r²SCAN+SOC run on CuRh4Sc3(10-10) slab (space group R-3m, No. 166), 6.4 Å thick film finished: calculated VBM–CBM gap = 0.00 eV